Calculated properties

Compound	Symmetry	Theory	Average imaginary part of the interband relative permittivity (800–2500 nm)
W2Al	P-3m1	DFT-r2SCAN	17
Sc3CuN	Imma	DFT-r2SCAN	16
La2RhGe3	No. 25	DFT-r2SCAN	31
MnCrS4	No. 10	r²SCAN+rVV10	12
Ba2CaMg3Sn4	No. 115	DFT-r2SCAN	9.2
LaScPd5Si2	No. 123	DFT-r2SCAN	38
VCr2Mn	No. 139	DFT-r2SCAN	22
BaMgZn2Ge2	No. 164	DFT-r2SCAN	18
Pd2Au5Ga	No. 55	DFT-r2SCAN	48
Mg3Pd12Te	No. 123	DFT-r2SCAN	47
CaCu2AlSi	Imm2	DFT-r2SCAN	16
MgNiBi	No. 129	DFT-r2SCAN	17
YNi2GeP	No. 107	DFT-r2SCAN	22
La2Pd6Au	P-3m1	DFT-r2SCAN	28
Hf2ZrIrAu2Al3	No. 38	DFT-r2SCAN	30
YSn2Se4	No. 63	r²SCAN+rVV10	5.8
Pd9AuAl2	P4/mmm	DFT-r2SCAN	53
V2FeB2	Immm	DFT-r2SCAN	43
Cr3Rh2Ir3	No. 71	DFT-r2SCAN	70
Sc2Zr	No. 155	DFT-r2SCAN	32
Cu5Au2	C2/m	DFT-r2SCAN	13
MgCu4Zn8	No. 87	DFT-r2SCAN	19
Ti3Ni4Ga	No. 123	DFT-r2SCAN	30
Pd15CuIn4	P4/mmm	DFT-r2SCAN	45